Calculated properties

According to RPBE at r2SCAN's lattice, the Be_Ga–H_i complex in GaAs (defect charge 0, point group C3v) has a H–As bond length at the defect (64-site supercell, single k-point) of 1.560 Å and a Be–H bond length at the defect (64-site supercell, single k-point) of 1.652 Å.